Simulation summary

Task: estimate the DFT (r2SCAN) result for Ta4Cr3Mn [P4/mmm, tetragonal].
Answer: mean Ta Bader volume 15.8 Å³, mean Cr Bader volume 13.3 Å³ and mean Mn Bader volume 14.1 Å³

Task: estimate the r2SCAN+rVV10 result for CH3NH3SnBr3 [Pm, monoclinic].
Answer: mean N Bader volume 13.2 Å³, mean H Bader volume 5.2 Å³, mean Sn Bader volume 23.2 Å³, mean C Bader volume 10.2 Å³ and mean Br Bader volume 39.8 Å³

Task: estimate the DFT (r2SCAN) result for BiTcO4F [C2/m, monoclinic].
Answer: mean Bi Bader volume 16.4 Å³, mean Tc Bader volume 12.9 Å³, mean O Bader volume 16.7 Å³ and mean F Bader volume 16.5 Å³

Q: What does r2SCAN+U+rVV10 give for Cs2WCl4F2 [C2/m, monoclinic]?
A: The mean Cs Bader volume is 35.2 Å³, the mean W Bader volume is 12.3 Å³, the mean Cl Bader volume is 30.2 Å³ and the mean F Bader volume is 16.9 Å³.

Task: estimate the r2SCAN+U+rVV10 result for RbHgFe2Cl8 [C2/m].
Answer: mean Rb Bader volume 28.7 Å³, mean Hg Bader volume 27.2 Å³, mean Fe Bader volume 11.2 Å³ and mean Cl Bader volume 31.9 Å³

Task: estimate the r2SCAN+rVV10 result for CaAu2Bi2 [P21/m].
Answer: mean Ca Bader volume 15.3 Å³, mean Au Bader volume 27.7 Å³ and mean Bi Bader volume 31.5 Å³

Task: estimate the DFT (r2SCAN) result for ScSbO4 [I4_1md, tetragonal].
Answer: mean Sc Bader volume 8.3 Å³, mean Sb Bader volume 9.1 Å³ and mean O Bader volume 13.4 Å³

Task: estimate the r2SCAN+rVV10 result for C14H15N5O4 [P-1, triclinic].
Answer: mean C Bader volume 9.1 Å³, mean H Bader volume 5.9 Å³, mean O Bader volume 16.0 Å³ and mean N Bader volume 12.0 Å³

Task: estimate the r2SCAN+rVV10 result for K2NaInAs2 [Ibam, orthorhombic].
Answer: mean K Bader volume 24.1 Å³, mean Na Bader volume 10.0 Å³, mean In Bader volume 22.3 Å³ and mean As Bader volume 45.8 Å³

Task: estimate the DFT (r2SCAN) result for MgZnGa [P-6m2, hexagonal].
Answer: mean Mg Bader volume 6.5 Å³, mean Zn Bader volume 21.2 Å³ and mean Ga Bader volume 24.6 Å³

Task: estimate the DFT (r2SCAN) result for Ta5Si3N [P6_3/mcm, hexagonal].
Answer: mean Ta Bader volume 13.7 Å³, mean Si Bader volume 16.9 Å³ and mean N Bader volume 9.7 Å³

Task: estimate the DFT (r2SCAN) result for Ni3SiP [Pmc2_1, orthorhombic].
Answer: mean Ni Bader volume 11.5 Å³, mean Si Bader volume 12.0 Å³ and mean P Bader volume 16.2 Å³

Q: What does DFT (r2SCAN) give for InIrSe3 [C2/m, monoclinic]?
A: The mean In Bader volume is 21.3 Å³, the mean Ir Bader volume is 17.8 Å³ and the mean Se Bader volume is 25.6 Å³.

Task: estimate the DFT (r2SCAN) result for TiVCr [Cmcm].
Answer: mean Ti Bader volume 11.5 Å³, mean V Bader volume 13.9 Å³ and mean Cr Bader volume 17.4 Å³

Q: What does r2SCAN+rVV10 give for PbAc2Si2S8 [Cc]?
A: The mean Pb Bader volume is 25.8 Å³, the mean Ac Bader volume is 24.6 Å³, the mean Si Bader volume is 5.5 Å³ and the mean S Bader volume is 31.3 Å³.

Task: estimate the DFT (r2SCAN) result for Co5Ni [C2/m, monoclinic].
Answer: mean Co Bader volume 10.7 Å³ and mean Ni Bader volume 11.0 Å³

Q: What does DFT (r2SCAN) give for Tl3Y(PO4)2 [P-3m1, trigonal]?
A: The mean Tl Bader volume is 27.6 Å³, the mean Y Bader volume is 12.3 Å³, the mean P Bader volume is 2.7 Å³ and the mean O Bader volume is 15.7 Å³.

Task: estimate the DFT (r2SCAN) result for CePaAsN2 [I4mm].
Answer: mean Ce Bader volume 17.8 Å³, mean Pa Bader volume 18.3 Å³, mean As Bader volume 30.5 Å³ and mean N Bader volume 12.0 Å³

Q: What does DFT (r2SCAN) give for Pd2InSi [P21/c]?
A: The mean Pd Bader volume is 18.1 Å³, the mean In Bader volume is 18.2 Å³ and the mean Si Bader volume is 12.5 Å³.

Q: What does DFT (r2SCAN) give for Ba2Pd6InP [R-3m, rhombohedral]?
A: The mean Ba Bader volume is 27.3 Å³, the mean Pd Bader volume is 22.1 Å³, the mean In Bader volume is 20.8 Å³ and the mean P Bader volume is 15.6 Å³.

Q: What does DFT (r2SCAN) give for V3Cr3Si2 [R32, rhombohedral]?
A: The mean V Bader volume is 10.0 Å³, the mean Cr Bader volume is 11.4 Å³ and the mean Si Bader volume is 15.6 Å³.

Task: estimate the DFT (r2SCAN) result for Pd2AgGa6 [C2/m, monoclinic].
Answer: mean Pd Bader volume 17.6 Å³, mean Ag Bader volume 17.2 Å³ and mean Ga Bader volume 16.5 Å³

Task: estimate the DFT (r2SCAN) result for Ca4YPt5 [P4/mmm, tetragonal].
Answer: mean Ca Bader volume 12.6 Å³, mean Y Bader volume 13.9 Å³ and mean Pt Bader volume 29.0 Å³

Task: estimate the r2SCAN+rVV10 result for C12H12CoN2O6V2 [P-1, triclinic].
Answer: mean N Bader volume 12.8 Å³, mean H Bader volume 6.3 Å³, mean Co Bader volume 10.2 Å³, mean V Bader volume 7.8 Å³, mean C Bader volume 10.1 Å³ and mean O Bader volume 17.5 Å³